Computed values

According to MACE-MPA-0 (machine-learned potential), TiGdO3 (P63/mmc) has a shear modulus (Hill average) of 50.76 GPa, a Young's modulus (Hill average) of 137.8 GPa, an elastic constant C11 of 212.1 GPa, an elastic constant C12 of 136.3 GPa, an elastic constant C13 of 127.1 GPa and an elastic constant C33 of 240.9 GPa.